## Fe4Co5Ni7 (P2/m), neutral Fe vacancy (site 3 of 4), 32-atom cell, from the pure elements
HSE06 results
remark: doubtful: it includes the strain energy of another functional's geometry
ΔE_f: 2.01 eV